DFT results

SrCaPb in Pnma (+1.2% shear strain between [010] and [001]) was studied in r2SCAN meta-GGA, where its mean distance to the nearest neighbour equals 3.303 Å, its shortest distance from Sr to its first shell of neighbours equals 3.488 Å and its longest distance from Sr to its first shell of neighbours equals 4.007 Å. Cs2NaNbOF5 in No. 107 (+1% uniaxial deformation along [110], cell otherwise fixed) was studied in r2SCAN meta-GGA, where its mean distance to the nearest neighbour equals 2.263 Å, its shortest distance from O to its first shell of neighbours equals 1.777 Å and its longest distance from O to its first shell of neighbours equals 1.777 Å. Y12AlSn3 in No. 123 ([110]–[001] shear strain: +1.12%) was studied in r2SCAN meta-GGA, where its mean distance to the nearest neighbour equals 3.387 Å, its shortest distance from Y to its first shell of neighbours equals 3.360 Å and its longest distance from Y to its first shell of neighbours equals 3.445 Å. TiTa in Pmmn (on the lattice of TiMo) was studied in DFT (PBEsol), where its mean distance to the nearest neighbour equals 2.712 Å and its mean distance from the Ta site to its first shell of neighbours equals 2.861 Å. RhCo7 in No. 187 (biaxially strained by +2.4% in the (11-20) plane, cell otherwise fixed) was studied in r2SCAN meta-GGA, where its mean distance to the nearest neighbour equals 2.502 Å, its shortest distance from Rh to its first shell of neighbours equals 2.520 Å and its longest distance from Rh to its first shell of neighbours equals 2.578 Å. Within r2SCAN+D3(BJ), Hf2Zr2NbS10 in No. 156 (biaxially strained by +1% in the (0001) plane, cell otherwise fixed) is found to have a mean distance to the nearest neighbour of 2.542 Å, a shortest distance from Zr to its first shell of neighbours of 2.554 Å and a longest distance from Zr to its first shell of neighbours of 2.555 Å. Within r2SCAN meta-GGA, Ti4AlC2Se in No. 187 (at the lattice parameters of Hf4AlC2Se) is found to have a mean distance to the nearest neighbour of 2.407 Å and a mean distance from the Ti site to its 3 nearest neighbours of 2.229 Å. Li2CaGeSe4 in No. 121 (at the lattice parameters of Li2PbGeSe4) was studied in DFT (PBEsol), where its mean distance to the nearest neighbour equals 2.521 Å and its mean distance from the Ca site to its 8 nearest neighbours equals 3.222 Å. Within r2SCAN meta-GGA, SrCu2O2 in No. 141 (biaxially strained by +2% in the (001) plane, cell otherwise fixed) is found to have a mean distance to the nearest neighbour of 1.973 Å, a shortest distance from Sr to its first shell of neighbours of 2.477 Å and a longest distance from Sr to its first shell of neighbours of 2.783 Å. Within DFT (PBEsol), ordered AgGaSe0.25S0.25Te1.5 in No. 6 (at the lattice parameters of In4Ga4SeSTe6) is found to have a mean distance to the nearest neighbour of 2.639 Å and a mean distance from the Ag site to its 6 nearest neighbours of 2.931 Å. Within r2SCAN meta-GGA, W2Ru in P-3m1 (on the lattice of V2Ru) is found to have a mean distance to the nearest neighbour of 2.541 Å and a mean distance from the W site to its first shell of neighbours of 2.679 Å. Pb6CdSTe6 in No. 160 (biaxially strained by +1% in the (0001) plane, cell otherwise fixed) was studied in r2SCAN meta-GGA, where its mean distance to the nearest neighbour equals 3.187 Å, its shortest distance from Cd to its first shell of neighbours equals 3.103 Å and its longest distance from Cd to its first shell of neighbours equals 3.110 Å. Within DFT (PBEsol), InGeP in No. 186 (biaxially strained by -4.5% in the (11-20) plane, cell otherwise fixed) is found to have a mean distance to the nearest neighbour of 2.529 Å, a shortest distance from In to its first shell of neighbours of 2.757 Å and a longest distance from In to its first shell of neighbours of 2.982 Å. Within DFT (PBEsol), MnAuSe4 in P2/m (spins up-up-down) is found to have a mean distance to the nearest neighbour of 2.431 Å. Within DFT (PBEsol), Ti3Nb3C4 in No. 156 (at the lattice parameters of Ti3Cr3C4) is found to have a mean distance to the nearest neighbour of 2.038 Å and a mean distance from the Nb site to its first shell of neighbours of 2.129 Å. CdI2-type SiS2 in P-3m1 (+6.75% shear strain between [0001] and [11-20]) was studied in HSE06+D3, where its mean distance to the nearest neighbour equals 2.284 Å, its shortest distance from S to its first shell of neighbours equals 2.284 Å and its longest distance from S to its first shell of neighbours equals 2.291 Å.